At the r²SCAN level, cubic indium monoarsenide (space group F-43m, no. 216) (under (111)[-1-12] shear, all other stress components relaxed) shows a strain normal to the plane (at 21% shear strain) of 1.2 %, a strain normal to the plane (at 24.5% shear strain) of 1.7 %, a strain normal to the plane (at 28% shear strain) of 2.1 %, a strain normal to the plane (at 31.5% shear strain) of 2.4 %, a strain normal to the plane (at 35% shear strain) of 2.6 % and a strain normal to the plane (at 38.5% shear strain) of 2.6 %.